Simulation summary

WMo2C3 (P-6m2), +1% uniaxial strain along [1-100]
functional: PET-MAD-S 1.6 (machine-learned potential)
energy relative to the unstrained cell: 1.492 meV/atom
uniaxial stress, positive in tension: 4.637 GPa

tetragonal Na2 Nb1 O6 Ta1 (P4/mmm)
functional: MACE-MPA-0+D3(BJ) (machine-learned potential)
bulk modulus: 188 GPa